Simulation summary

r2SCAN+rVV10 gives In<sub>2</sub>GeSe<sub>5</sub> (space group C222<sub>1</sub>, #20) a ΔH<sub>f</sub> of -0.5 eV atom⁻¹.

r2SCAN meta-GGA gives Zn<sub>3</sub>AlCrN<sub>4</sub> (space group P1, #1) a ΔH<sub>f</sub> of -0.5 eV atom⁻¹.

r2SCAN meta-GGA predicts that CaMg2Te3 (space group Cmc21) has a ΔH<sub>f</sub> of -1.3 eV atom⁻¹.

r2SCAN meta-GGA predicts that TeO3 (space group P-1) has a ΔH<sub>f</sub> of -0.7 eV atom⁻¹. As measured, TeO3 (R-3c) has a formation enthalpy of -348 kJ/mol (298 K).

HSE06 hybrid DFT gives GaVO3 (space group P63/mmc) a ΔH<sub>f</sub> of -2.3 eV atom⁻¹.

r2SCAN meta-GGA predicts that Ti<sub>3</sub>OsIr (space group P4mm, #99) has a ΔH<sub>f</sub> of -0.8 eV atom⁻¹.

r2SCAN meta-GGA predicts that ScAg<sub>2</sub>Sn (space group P3m1, #156) has a ΔH<sub>f</sub> of -0.4 eV atom⁻¹.

HSE06 hybrid DFT gives Fe<sub>6</sub>WO<sub>12</sub> (space group R-3, #148) a ΔH<sub>f</sub> of -1.8 eV atom⁻¹.

r2SCAN+rVV10 predicts that Y<sub>2</sub>MnBBi (space group C2/m, #12) has a ΔH<sub>f</sub> of -0.6 eV atom⁻¹.

r2SCAN meta-GGA predicts that Ni6GeSi (space group P4/mmm) has a ΔH<sub>f</sub> of -0.3 eV atom⁻¹.

r2SCAN meta-GGA gives PaMn<sub>3</sub>Ni<sub>2</sub> (space group Amm2, #38) a ΔH<sub>f</sub> of -0.2 eV atom⁻¹.

r2SCAN meta-GGA gives HfAl<sub>3</sub>Si (space group Pbcm, #57) a ΔH<sub>f</sub> of -0.3 eV atom⁻¹.

r2SCAN+rVV10 gives Hg4PoTe3 (space group P3121) a ΔH<sub>f</sub> of -0.1 eV atom⁻¹.

r2SCAN meta-GGA predicts that RuCu<sub>3</sub>Si<sub>3</sub> (space group P2<sub>1</sub>/m, #11) has a ΔH<sub>f</sub> of -0.2 eV atom⁻¹.

HSE06 hybrid DFT predicts that Na<sub>4</sub>MgIn<sub>2</sub>TiS<sub>8</sub> (space group C2/m, #12) has a ΔH<sub>f</sub> of -1.2 eV atom⁻¹.

r2SCAN meta-GGA gives Ti<sub>2</sub>Mo<sub>3</sub>Al<sub>5</sub> (space group C2/m, #12) a ΔH<sub>f</sub> of -0.3 eV atom⁻¹.

r2SCAN meta-GGA gives ruthenium triiodide (space group P-62m, #189) a ΔH<sub>f</sub> of -0.2 eV atom⁻¹. In experiments on RuI3 (phase not stated), the formation enthalpy is -65.7 kJ/mol (298 K).

r2SCAN meta-GGA gives K<sub>2</sub>BC<sub>3</sub>N<sub>3</sub> (space group Fdd2, #43) a ΔH<sub>f</sub> of -0.3 eV atom⁻¹.

r2SCAN meta-GGA predicts that K<sub>4</sub>CdAsP (space group I4mm, #107) has a ΔH<sub>f</sub> of -0.4 eV atom⁻¹.

r2SCAN+U predicts that Cu<sub>5</sub>FeSc<sub>2</sub>Ga<sub>3</sub>AlO<sub>13</sub> (space group P3m1, #156) has a ΔH<sub>f</sub> of -2.1 eV atom⁻¹.

GGA-PBEsol predicts that HfAlC (space group P3) has a ΔH<sub>f</sub> of -0.6 eV atom⁻¹.

r2SCAN meta-GGA gives Ta<sub>2</sub>ON<sub>2</sub> (space group P31m, #157) a ΔH<sub>f</sub> of -1.8 eV atom⁻¹.

r2SCAN meta-GGA gives Fe2TiSb (space group Fm-3m) a ΔH<sub>f</sub> of -0.1 eV atom⁻¹.

r2SCAN meta-GGA predicts that La2ZrO5 (space group R-3m) has a ΔH<sub>f</sub> of -3.5 eV atom⁻¹.

r2SCAN meta-GGA gives Y<sub>2</sub>RuO<sub>5</sub> (space group P2<sub>1</sub>/c, #14) a ΔH<sub>f</sub> of -2.8 eV atom⁻¹.

r2SCAN+rVV10 gives CrBi<sub>3</sub>As (space group P1, #1) a ΔH<sub>f</sub> of -0.1 eV atom⁻¹.

r2SCAN meta-GGA predicts that WRu (space group P-6m2, #187) has a ΔH<sub>f</sub> of 0.1 eV atom⁻¹.

r2SCAN meta-GGA gives Zn<sub>2</sub>PN<sub>3</sub> (space group Cc, #9) a ΔH<sub>f</sub> of -0.5 eV atom⁻¹.

r2SCAN meta-GGA predicts that Ta<sub>4</sub>Si (space group P-1, #2) has a ΔH<sub>f</sub> of -0.3 eV atom⁻¹.